Simulation summary

1. Cu substituting for Ni at the (101) twin boundary in MnP-type NiSi, one solute atom per 1.01 nm²: RPBE (remark: not checked against measurements) solute segregation energy to the energetically preferred site from a substitutional site in bulk NiSi (negative if bound) -0.43 eV